We ran HSE06 ΔSCF on r²SCAN+rVV10 geometries on a surface O atom (bonded to Si, and to Sr of the adsorbate; 0.3 Å below the adsorbate-free surface's top heavy atom) beside reacted Sr(C5Me5)2 (split into C10H15Sr (on O) and C10H16 (with H from the slab, with no bond to the surface)) on (101) face of alpha-cristobalite SiO2 carrying 4.9 hydroxyls per square nanometre as single silanols (adsorbed at a surface density of 0.61 × 10¹⁴ per cm²) (remark: its lab check passed, but had no case like this; other products may be lower) and found that its core-level O 1s binding energy (from the vacuum level of the adsorbate-free surface, calibrated to one measured line) is 535.01 eV and its core-level O 1s binding-energy shift (relative to the substrate's own line) is -2.94 eV. We ran HSE06 ΔSCF on r²SCAN+rVV10 geometries on a surface O atom (bonded to 3 Hf; 3.9 Å below the adsorbate-free surface's top heavy atom) beside reacted GeCl4 (split into Cl3Ge (on O) and Cl (on Hf)) on amorphous HfO2 with 6.7 OH groups/nm² (adsorbed at a surface density of 0.84 × 10¹⁴ per cm²) (remark: its lab check passed, but had no case like this; one small patch, and a learned potential made the glass; other products may be lower) and found that its core-level O 1s binding energy (from the vacuum level of the adsorbate-free surface, calibrated to one measured line) is 534.17 eV and its core-level O 1s binding-energy shift (relative to the substrate's own line) is -0.18 eV.